## LiInS2 (space group Cm)
r2SCAN meta-GGA results
density: 3.39 g/cm³
cohesive energy: 3.58 eV/atom
experimental value: LiInS2 (Pna21): density = 3.44 g/cm³ (single crystal, annealed, rose-coloured)